Calculated properties

formula  symmetry  functional  remark  DOS near E<sub>F</sub> (about ±0.4 eV) [states/eV per atom]
BaRhPt<sub>2</sub>Ga<sub>4</sub>  R-3m, No. 166  r2SCAN+SOC  -  0.390
Ti<sub>4</sub>AgAu<sub>5</sub>  Cmmm, No. 65  r²SCAN  doubtful: the cells may be in different spin or electronic states, so their differences needn't come from the stated change  0.936